DFT results

At the DFT (PBEsol) level, CrNi14Ga (P4/mmm) shows a density of electronic states g(E) within roughly 0.4 eV on either side of the Fermi level of 1.483 states/eV per atom, a spin polarization ratio near the Fermi energy of -25.72 % and a maximum atom-resolved spin moment of 0.707 μB.
According to r2SCAN meta-GGA, Zr4SnPN2 (P-6m2, #187) has a unit-cell parameter a of 3.374 Å, a c lattice constant of 13.23 Å, a mass per unit volume of 6.910 g cm⁻³, an average distance from each atom to its closest neighbor of 2.438 Å and a minimum atomic pair distance r_min of 2.292 Å.
According to DFT-LDA, YCuBC (P4/nmm, #129) (remark: doubtful: it includes the strain energy of another functional's geometry) has a formation energy of -0.38 eV per atom.
At the r²SCAN+rVV10 level, Ti6Ni7Al16 (Fm-3m) shows a density of electronic states g(E) within roughly 0.4 eV on either side of the Fermi level of 0.383 states/eV per atom.
At the HSE06 hybrid DFT level, a neutral P-on-Ga antisite (next to 1 N) in Ga2Al2N3P (R3m) (32-atom cell, from the pure elements) (remark: doubtful: it includes the strain energy of another functional's geometry) shows a formation energy of 0.45 eV.
According to DFT (PBEsol), Cu5Zn6 (Immm) has a unit-cell parameter a of 3.966 Å, a unit-cell parameter b of 6.220 Å and a c lattice constant of 11.44 Å.
At the DFT (PBEsol) level, a neutral N interstitial (N(i)) in V6FeIr (Pm-3, #200) (calculated in a cell of 32 atoms) shows a density of electronic states g(E) within roughly 0.4 eV on either side of the Fermi level of 0.825 states/eV per atom.
According to HSE06 hybrid DFT, ordered InAs0.4Sb0.6 (Cm, #8) has a calculated energy of the lowest unoccupied state relative to the highest occupied state of 0.170 eV.